[r2SCAN] copper tungsten oxide (Cu3WO6) (Pa-3), Cu–W antisite pair, charge: 0: formation energy of a pair of neighbouring anti-site defects = 3.57 eV
[r2SCAN] Sr3CuRhO6 (C2/c), (001) surface, ending in O over SrCu, from the bulk band edges: ionisation energy = 3.74 eV
[r2SCAN+rVV10] rubidium indium sulfide (RbIn3S5) (P2/m), (001) face, terminated by a half-occupied layer of Rb over S, from the bulk band edges: electron affinity χ = 3.76 eV
[HSE06] ordered SiTe0.5Se1.5 (20-1) surface (Cm), terminated by Se over Te, from the bulk band edges: ionisation energy = 5.89 eV
[r2SCAN+rVV10 with HSE06 band edges] Al2TeSe2 (I4_1md), N_Te, at the allowed chemical potentials that minimize its formation energy: energy of formation for net charge +1 with the electron chemical potential at the VBM = 4.85 eV, energy of formation for net charge 0 with the electron chemical potential at the VBM = 3.85 eV, energy of formation for net charge -1 with the electron chemical potential at the VBM = 4.90 eV
[r2SCAN with HSE06 band edges] barium magnesium fluoride (Ba2Mg3F10) (C2/m), Li_Mg, Wyckoff site 4i, x = 0.32, y = 0, z = 0.98 (remark: further charges may be stable): 300 K emission peak width (FWHM) for capture of a CBM electron by the 0 charge state = 1.00 eV
[r2SCAN] Ba3Y4O9 (R32), (0001) surface, ending in Y over 3 O: calculated electronic band gap of the surface = 1.53 eV
[r2SCAN with HSE06 band edges] strontium silver phosphide (SrAgP) (P6_3/mmc), Fe_Ag, at the allowed chemical potentials that minimize its formation energy: formation energy (EF = Eg/2) = 0.76 eV